Simulation summary

Cd1 O3 P1 [R3] (+2.4% strain along [0001], no Poisson relaxation) was studied in PBE0@PBE, where its computed smallest direct gap equals 3.272 eV. Within HSE06@PBE, O2 S1 Zn3 [Imm2] (pressure: 6 GPa) is found to have a computed smallest direct gap of 1.795 eV.